Simulation summary

With SevenNet-0 (machine-learned potential), we obtain for a Pt-on-Ni substitution (Pt_Ni) in cubic NiMg (space group Pm-3m) (on 1 of 16 sublattice sites) an energy of substitution of -1.75 eV.